Computed values

Compound & Space group & Case & Method & Remark & Result \\
\hline
hcp Au & P6$_{3}$/mmc & - & r2SCAN meta-GGA & - & minimum optical phonon frequency ω$_{min}$ at the Γ point (imaginary modes negative) 37.50 cm^-1 \\
WMo2 & Fmmm & - & vdW-DF2 & - & enthalpy of formation 0.00 eV per atom \\
InGaZnO$_{4}$ & R3m & -1.5% uniaxial deformation along [11-20] & optPBE-vdW & - & volume 12.2 A^3/atom \\
Zr$_{3}$NbCN$_{3}$ & Amm2 & - & DFT-LDA & - & average DOS within approximately ±0.2 eV of the Fermi level 0.329 states/eV per atom \\
Mg$_{3}$HgTe$_{4}$ & P-43m & - & SCAN+rVV10 & - & volume 33.4 A^3/atom \\
B$_{2}$AsN & P-4m2 & under 4 GPa & GFN1-xTB (tight binding) & - & computed direct gap E$_{g}$,dir 2.307 eV \\
Sb4Se3 & R-3m & +2% uniaxial strain along [1-100] & MACE-MPA-0+D3(BJ) (machine-learned potential) & - & volume 27.2 A^3/atom \\
CaCdZn$_{2}$Te$_{4}$ & R3m & - & HSE06 hybrid DFT & - & computed band gap E$_{g}$ 1.66 eV \\
Ba$_{2}$SeH$_{2}$ & P-3m1 & under 4 GPa & r2SCAN+D4 & - & volume 24.6 A^3/atom \\
LaScGa$_{2}$ & P4/mmm & -0.5% uniaxial deformation along [001] & mBEEF & - & average DOS within approximately ±0.2 eV of the Fermi level 0.587 states/eV per atom; ⟨v$_{F}$⟩ 3.993 10⁵ m/s; E$_{strain}$ 0.054 meV per atom; uniaxial stress (+ tensile, − compressive) -0.712 GPa \\
Sn$_{3}$NO$_{4}$F$_{3}$ & R3 & - & r2SCAN meta-GGA & - & conduction-band effective mass 1.90 m₀ \\
In$_{5}$PAs$_{3}$Sb & R3m & - & DFT-LDA & - & computed band gap E$_{g}$ 0.00 eV \\
Pb$_{4}$SnS$_{3}$Se$_{2}$ & Imm2 & (100) in-plane biaxial strain of -3% & HSE06 hybrid DFT & - & E$_{strain}$ 17.30 meV per atom; average of the two in-plane principal stresses (tension taken as positive) -3.735 GPa \\
La$_{4}$RuIr & Cmmm & - & mBEEF & doubtful: it includes the strain energy of another functional's geometry & enthalpy of formation -0.52 eV per atom \\
HfIr2Si2 & I4/mmm & - & MACE-MPA-0 (machine-learned potential) & - & bulk modulus B 249 GPa \\
LaPd$_{2}$Ga & R-3m & - & DFT (PBEsol) & - & elastic stiffness constant C$_{13}$ 68.51 GPa; elastic stiffness constant C$_{33}$ 114.3 GPa; elastic stiffness constant C$_{44}$ 24.60 GPa; Poisson's ratio (Voigt–Reuss–Hill average) 0.350; isotropic aggregate V$_{P}$ 3.956 km s⁻¹; S-wave velocity of the polycrystalline material 1.901 km s⁻¹ \\